DFT results

rev-vdW-DF2 predicts that K2PtSe2 [Immm] has an E_f of -0.93 eV/atom.
PBE predicts that Sc₂Ni₂GeTe [P4̄m2] has an E_f of -0.81 eV/atom.
r²SCAN predicts that MnPtGa₄ [P4₂/mmc] has an E_f of -0.30 eV/atom.
r²SCAN predicts that LiPtAu₂O₄ [P2/m] has an E_f of -0.70 eV/atom.
r²SCAN+rVV10 predicts that NaBiCu₂O₄ [P4/mmm] has an E_f of -1.09 eV/atom.
r²SCAN predicts that KInSn2S6 [C2/m] has an E_f of -0.79 eV/atom.
r²SCAN gives LiCaLaF6 [P3] an E_f of -4.07 eV/atom.
r²SCAN predicts that L21 Ni₂FeGa has an E_f of -0.23 eV/atom.
r²SCAN+rVV10 gives Cs3Sc2Cl9 [P-3m1] an E_f of -2.53 eV/atom.
r²SCAN predicts that Ba₂Rh₉Cd₂In₆ [R3̄m] has an E_f of -0.41 eV/atom.
r²SCAN gives NbV₂O₆ [P3̄1m] an E_f of -2.74 eV/atom.
r²SCAN predicts that PaPtP [P6̄m2] has an E_f of -1.26 eV/atom.
r²SCAN gives Li₅ON [R3̄m] an E_f of -1.08 eV/atom.
r²SCAN predicts that LiInF₄ [Pbcn] has an E_f of -2.95 eV/atom.
r²SCAN gives CoScTe [P6₃mc] an E_f of -0.62 eV/atom.
r²SCAN gives NbV₄C₄ [I4/m] an E_f of -0.58 eV/atom.
r²SCAN+rVV10 predicts that LiMn₄GaAs₄ [I4̄2m] has an E_f of -0.41 eV/atom.
r²SCAN+U gives Ba₇Mo₂Tc₄O₂₁ [R3̄m] an E_f of -2.59 eV/atom.
r²SCAN gives CsCu₂VSe₄ [Ama2] an E_f of -0.86 eV/atom.
r²SCAN+U predicts that Sr₂CoCrO₅ [Pmc2₁] has an E_f of -2.41 eV/atom.
r²SCAN+U+rVV10 gives TiVBr₄F₂ [P2/c] an E_f of -1.99 eV/atom.
r²SCAN predicts that SmMn₆Sn₆ [P6/mmm] has an E_f of -0.20 eV/atom.
r²SCAN+U gives diiron trioxide [P1] an E_f of -1.60 eV/atom. When Fe2O3 (R-3c) is measured, the formation enthalpy is -825.5 kJ/mol (298 K).
r²SCAN+rVV10 gives gallium(I) iodide [Pnma] an E_f of -0.30 eV/atom.
r²SCAN gives triuranium disilicide [P4/mbm] an E_f of -0.27 eV/atom. Measurements on U3Si2 (P4/mbm) find a formation enthalpy of -40.8 kcal/mol (298 K).
r²SCAN gives BaCu₂O₂ [Cmcm] an E_f of -1.48 eV/atom.
r²SCAN gives ThIr₂Ge₂ [I4/mmm] an E_f of -0.81 eV/atom.
r²SCAN gives Cs2Ce(PO4)2 [P-3m1] an E_f of -2.78 eV/atom.
PBEsol gives Li₃B₂O₄F [C2/c] an E_f of -2.50 eV/atom.
r²SCAN+rVV10 gives Hf2NbO6Br [Pm] an E_f of -3.18 eV/atom.
r²SCAN predicts that Ba₂CdTl₂Pb [P3m1] has an E_f of -0.55 eV/atom.
r²SCAN predicts that K₂NiSe₂ [Ibam] has an E_f of -0.96 eV/atom.